compound & system & functional & remark & result \\
\hline
vacancy on the Si site near the SiO2-on-4H-SiC(11-20) interface & in 4H-SiC, 5.3 Å from interface 1, site coordinated by 4 C & HSE06 & one site in one model; the defect moves or rebonds away from this site; this method missed its lab check & +2/+1 trap level above the valence band edge of 4H-SiC 1.28 eV; E_CBM − ε(+2/+1) in 4H-SiC 1.86 eV; thermodynamic transition level ε(+2/+1) relative to the valence band maximum of amorphous SiO2 3.66 eV; E_C − E_t (+2/+1, a-SiO2) 3.81 eV; +1/-1 trap level above the valence band edge of 4H-SiC 2.01 eV; E_CBM − ε(+1/-1) in 4H-SiC 1.13 eV \\
a Si vacancy near the interface of Al2O3 on 4H-SiC(0001) & 5.9 Å into the 4H-SiC from interface 1, the Si face, (0001), of 4H-SiC against Al2O3, at a site bonded to 4 C & TASK & one site in one model; a metastable level in HSE06; the defect moves or rebonds away from this site; the same calculation in HSE06 missed its lab check & +1/-1 trap level above the valence band edge of 4H-SiC 1.40 eV \\